DFT results

- tetragonal CaSnN2 (No. 122): the relaxation of a second structure type (r2SCAN+rVV10) DFT-calculated bandgap of the α-NaFeO2-type phase 2.20 eV